{"compound": "TiZnMg30O32", "space_group": "No. 123", "method": "r2SCAN+U shifted to the HSE06 gap", "calculated blueshift of the absorption onset from the bandgap [eV]": 4.00, "direct absorption edge (α = 10 μm⁻¹) [eV]": 6.35, "α_dir(589 nm) [per μm]": 0.0091, "photovoltaic efficiency limit of a 0.5 μm film from direct optical transitions [%]": 0.6}
{"compound": "Cr2AgTbO8", "space_group": "No. 119", "method": "r2SCAN shifted to the HSE06 gap", "remark": "4f levels left out", "calculated blueshift of the absorption onset from the bandgap [eV]": 0.44, "direct absorption edge (α = 10 μm⁻¹) [eV]": 3.13, "α_dir(589 nm) [per μm]": 0.00, "photovoltaic efficiency limit of a 0.5 μm film from direct optical transitions [%]": 6.7}
{"compound": "SrPdIn3", "space_group": "I4mm", "method": "r²SCAN", "single-crystal elastic constant C11 [GPa]": 84.1, "single-crystal elastic constant C12 [GPa]": 29.1, "single-crystal elastic constant C13 [GPa]": 53.7, "single-crystal elastic constant C33 [GPa]": 82.7, "single-crystal elastic constant C44 [GPa]": 21.9, "single-crystal elastic constant C66 [GPa]": 21.6}
{"compound": "Li2TlReCl8", "space_group": "P-1", "method": "r2SCAN+rVV10", "magnetic polarization J [T]": 0.081}
{"compound": "Fe2Re3", "space_group": "No. 213", "method": "r²SCAN", "total magnetic moment per atom [μB per atom]": 0.76}
{"compound": "Ba2Tb2Cu2Ti2O11", "space_group": "P4/mmm", "method": "r²SCAN", "single-crystal elastic constant C11 [GPa]": 322, "single-crystal elastic constant C12 [GPa]": 125, "single-crystal elastic constant C13 [GPa]": 79.9, "single-crystal elastic constant C33 [GPa]": 178, "single-crystal elastic constant C44 [GPa]": 67.5, "single-crystal elastic constant C66 [GPa]": 115}
{"compound": "CuFe3Zr2", "space_group": "No. 194", "method": "r²SCAN", "electric field gradient V_zz at Zr [×10²¹ V/m²]": -1.10, "electric field gradient asymmetry η at the zirconium nucleus": 0.00, "magnitude of C_Q(Zr) [MHz]": 4.70, "highest ν_NQR(Zr) [MHz]": 1.41, "electric field gradient V_zz at Fe [×10²¹ V/m²]": -4.26, "electric field gradient asymmetry η at the iron nucleus": 0.21}
{"compound": "wolframite InTaO4", "space_group": "P2/c", "method": "HSE", "calculated direct band gap [eV]": 5.51, "calculated energy gap including spin-orbit interaction [eV]": 5.32, "calculated min. direct gap (incl. SOC) [eV]": 5.50}
{"compound": "Na5Fe3F14", "space_group": "P4/mnc", "method": "r2SCAN+U", "E(VB) − E(VB−1) in the spin channel of the valence-band maximum [eV]": 0.00, "magnitude of the VBM offset between spin channels [eV]": 0.21}
{"compound": "AlAsO4", "space_group": "P21", "method": "r2SCAN with spin–orbit coupling", "spin-orbit-induced spin splitting in the valence band [meV]": 0.00, "conduction-band spin splitting Δ_c [meV]": 0.00}
{"compound": "(C6H6O2)(C10H2N4)", "space_group": "No. 2", "method": "r2SCAN+rVV10", "bulk modulus B_0 [GPa]": 14}
{"compound": "Rh7Ni2Y3", "space_group": "No. 166", "method": "r²SCAN", "unscreened free-carrier plasma energy ħω_p [eV]": 3.47, "smallest principal Drude plasma energy ħω_p [eV]": 3.18, "lowest volume plasmon energy E_p [eV]": 9.92, "−ε_1/ε_2 at 633 nm": 0.43, "solar-weighted absorptance of an optically thick sample [%]": 32, "daylight transmission at 10 nm thickness [%]": 18}